DFT results

Within RPBE on r²SCAN+rVV10 geometries, a ferroelectric Pca2_1 Hf0.5Zr0.5O2(001) film sandwiched between Mo(110) electrodes under short-circuit conditions (8 cation planes thick, ordered alloy, at -1% biaxial strain, bcc Mo strained to fit the film, abrupt single-domain model, polarization counted from cubic fluorite) (remark: the same calculation in r2SCAN+rVV10 missed its lab check; includes any change in the interface's bonding) is found to have a ΔΦB for electrons (P away from electrode − P toward electrode) of -0.18 eV.

Within RPBE on r²SCAN+rVV10 geometries, a shorted capacitor of polar (Pca21) Hf0.5Zr0.5O2 (001) between W(110) electrodes (8 cation planes thick, ordered alloy, bcc W strained to fit the film, abrupt single-domain model, polarization counted from cubic fluorite, with Ta in place of all the outermost cations and 1/2 O added for each outermost cation at its top interface, at the bottom electrode) (remark: the same calculation in r2SCAN+rVV10 missed its lab check; includes any change in the interface's bonding) is found to have a ΔΦB for electrons (P away from electrode − P toward electrode) of -0.50 eV.